Calculated properties

polar orthorhombic (Pca21) HfO2 with Al on 6.25% of the cation sites and compensating vacancies on 1.56% of the O sites, (001) film, biaxial strain ε = +2%, one quasi-random cation arrangement in a Hf30Al2O63 cell / LDA (remark: not checked against measurements) / lattice constant a: 5.270 angstrom / unit-cell parameter b: 5.058 angstrom / c-axis lattice parameter: 4.928 angstrom